Task: estimate the DFT (LDA) result for the (100) surface of La3Cu2Sn2 (space group Immm) (4.4 Å film).
Answer: mean density of states in a window of roughly ±0.2 eV centred on EF 1.000 states/eV per atom and maximum spin magnetic moment on a single atom 0.000 μ_B

Task: estimate the DFT (r2SCAN) result for neutral antisite Sc on the Nb sublattice in Sc2NbZn (space group P4/mmm) (32-atom simulation cell).
Answer: average displacement of first-nearest-neighbor atoms away from the defect site 0.055 Å and maximum atomic displacement in the host lattice 0.084 Å

Q: What does DFT (PBEsol) give for Cu2CdGeS3Te (space group Cm)?
A: The Debye characteristic temperature from elastic data is 270.4 K and the mh* (harmonic average over directions) is 0.227 m0.

Task: estimate the DFT (r2SCAN) result for Ba2RhNi2(11-20) surface (space group R-3m) (slab thickness = 4.2 Å).
Answer: surface formation energy 0.82 J/m^2